Computed values

Formula  Case  Method  Remark  ΔIIR gained per cell (equal-height single line) [km/mol]
α-cristobalite SiO2(101) with 4.9 single silanols per nm²  gain peak (mostly the antisymmetric C-H stretch of CH3 bonded to Si) in the infrared difference spectrum (after less before, reacting groups only, field normal to the surface, 20 cm-1 line width) of the step Hf-O-H* + SiMe3(NMe2) → Hf-O-SiMe3* + HNMe2 (earlier: HfCl4 binds at O-H and loses Cl as HCl, then H2O replaces the grafted group's Cl with OH, releasing HCl (three times)), 1.6 nm² cell  r2SCAN+rVV10  not checked against measurements; the product may have lower forms  8.3